Calculated properties

Compound; Functional; Result
a Σ7(123) grain boundary in Mo with O in hole 1; r²SCAN; "average segregation energy per defect -2.59 eV; grain boundary expansion 0.495 angstrom"
(11-22) ruthenium grain boundary with carbon atoms occupying interstices 2 and 3; r2SCAN (on a learned potential's structure, coarse mesh); "average segregation energy per defect -0.89 eV; grain boundary formation energy -0.42 J m⁻²"
a Σ5(310) grain boundary in Mo with S for its roomy atom; r²SCAN; "average segregation energy per defect -2.44 eV; grain boundary formation energy -0.65 J m⁻²; grain boundary expansion 1.07 angstrom; specific resistance γR 1.244 fΩ m²"
Σ = 19 (116) tungsten grain boundary with a substitutional chlorine solute on the expanded site; r2SCAN (on a learned potential's structure, coarse mesh); average segregation energy per defect -3.11 eV